Simulation summary

With r²SCAN, we obtain for V2Ga2C [P-3m1] a density of 6.56 g/cm³, a cohesive energy of 4.87 eV/atom and a states at Fermi level of 0.778 per eV per atom.